Simulation summary

When a surface Ru atom (bonded to O and 9 Ru, and to Sn of the adsorbate; 1.1 Å below the adsorbate-free surface's top heavy atom) beside intact adsorbed Sn(NMe2)4 on Ru(0001)-p(2×2)-O (θ = 1/4, hcp sites) (adsorbed at an areal density of 0.99/nm²) is calculated with r²SCAN ΔSCF on r²SCAN+rVV10 geometries (remark: its lab check passed, but had no case like this; at best metastable, as a reacted form is lower; a bond of the surface opens), the BE(Ru 3d5/2) relative to the Fermi edge with single-line experimental calibration is 279.98 eV, the EB(Ru 3d5/2) − EB(substrate Ru 3d5/2) is -0.01 eV, the initial-state component of the Ru 3d5/2 binding energy shift with respect to the substrate line is 0.02 eV and the final-state contribution to the Ru 3d5/2 core-level shift relative to the substrate peak is -0.03 eV.
We ran r²SCAN ΔSCF on r²SCAN+rVV10 geometries on a surface Ru atom (bonded to 6 Al and 4 Ru, and to C of the adsorbate; 0.1 Å above the adsorbate-free surface's top heavy atom; one of 2 alike) beside intact adsorbed CoCp(CO)2 on clean RuAl(110) slab (adsorbed at an areal density of 1.00/nm²) (remark: its lab check passed, but had no case like this; its calibration, in a metal, may not carry over) and found that its BE(Ru 3d5/2) relative to the Fermi edge with single-line experimental calibration is 279.11 eV.